Calculated properties

crystal & case & method & remark & most stable defect charge state at the valence-band edge of 4H-SiC [e] & stable defect charge in the n-type limit (EF = E_CBM) of 4H-SiC [e] \\
\hline
Al incorporated in place of trivalent C (bonded to three Si) near the interface between SiO2 and basal-plane 4H-SiC & 0.9 Å into the 4H-SiC from interface 2, the C face, (000-1), of 4H-SiC against SiO2 & r2SCAN & one site in one model; shallow levels aren't counted; includes a wider rearrangement of the stack; its depth differs with its charge & 4 & -1 \\